Simulation summary

According to PBEsol, Ta5N6 (P63/mcm) (r2SCAN structure) has an a-axis ρ₀λ figure of merit in the constant-mean-free-path approximation of 20.9 ×10⁻¹⁶ Ω m², a (ρ₀λ)_c, constant mean free path of 13.4 ×10⁻¹⁶ Ω m² and a ρλ product (constant mean free path, from the direction-averaged conductivity) of 17.6 ×10⁻¹⁶ Ω m².
At the rev-vdW-DF2 level, MeSO3H adsorbed on W(110), with half a layer of O in threefold hollows (2×1) (coverage 0.88 per nm², intact) (remark: at best metastable, as a reacted form is lower in r2SCAN+rVV10) shows a min. d(O–W), adsorbate O to surface W of 2.23 angstrom.
According to HSE06 on r²SCAN geometries, a Ga atom (bonded to 4 O at 1.82 to 1.98 Å) in low-density non-crystalline InGaZnO4 (mass density 4.75 g/cm³) (defect-free, quenched sample 2) (remark: such values missed their lab check; a learned potential made the glass) has a C_Q(⁷¹Ga) of 27.8 MHz.
At the HSE06 (partly with r²SCAN force constants) + T-matrix and Boltzmann transport level, Er on Si's site in 4H-SiC (P63mc) (4H polytype, quasi-cubic (k) Si site, charge -1, no free-carrier scattering, 1e20 defects/cm³) (remark: the same calculation in r2SCAN missed its lab check on dopants that give free carriers; from a small supercell, whose images affect the defect strongly) shows an average phonon-defect scattering rate at 2 THz due to the mass difference only of 2.6 ns⁻¹, an average phonon-defect scattering rate at 3 THz due to the mass difference only of 27 ns⁻¹, an average phonon-defect scattering rate at 4 THz due to the mass difference only of 360 ns⁻¹, an average phonon-defect scattering rate at 6 THz due to the mass difference only of 160 ns⁻¹, an average phonon-defect scattering rate at 8 THz due to the mass difference only of 64 ns⁻¹ and an average phonon-defect scattering rate at 12 THz due to the mass difference only of 67 ns⁻¹.
According to PBEsol ΔSCF on r²SCAN+rVV10 geometries, a Cl atom (in Cl3Ta; bonded to Ta; accepting an H bond from O; Cl-Ta 2.37 Å) of the adsorbed product of the step O-H* + O-TaCl4* → (O)2TaCl3* + HCl (earlier: TaCl5 binds at O-H and loses Cl as HCl) on OH-terminated amorphous SiO2 (4.1 OH nm⁻²) (coverage 0.69 per nm²) (remark: its lab check passed, but had no case like this; one small patch, and a learned potential made the glass; the surface is metastable, as it has a lower form; the product may have lower forms) has an EB(Cl 2p3/2) (adsorbate-free surface E_vac = 0, calibrated to one experimental line) of 204.85 eV.
According to B2GP-PLYP-D3(BJ)//ωB97X-D3(BJ), the polar dissociation of an isolated GaCl2(NC4H8) molecule to GaCl(NC4H8)⁺ and Cl⁻ by electron impact (ligand: pyrrolidino) (remark: not checked against measurements) has a thermodynamic threshold (T = 0 K) of 7.80 eV.
According to B3LYP-D4/C-PCM with no outer waters, aqueous [Cu(C2H4N4)(H2O)2]⁺ (T-shaped, singlet, ligand bound by 1 ring N, protonated at ring N; ligand, in any protonation state: 3-amino-1,2,4-triazole) has a distance from the most positive H to its bonded O atom of 0.971 angstrom, a zero-point vibrational energy (ZPVE) of 331.5 kJ mol⁻¹ and a coordination number of Cu of 3.
According to r²SCAN + transition-state theory with a kT/h prefactor, regular O atom near the a-SiO2/a-InGaZnO4 interface (model 2) (1.7 Å into the amorphous SiO2 from interface 1, total charge +1, reaction: O-H → H on another O, sought towards the channel's middle) (remark: one path at one site in one model; not checked against measurements) has a log10 of the backward rate constant in s⁻¹, including ZPE correction, at 125 °C of -0.5 and a log10 of the backward rate constant in s⁻¹, including ZPE correction, at 400 °C of 5.2.